{"formula": "TaMoS2Se2", "sg": "P3m1", "case": "As substituting for S (next to 3 Ta), 1 in 8", "xc": "r2SCAN", "remark": "doubtful: it includes the strain energy of another functional's geometry", "substitution energy E_sub [eV]": 2.3}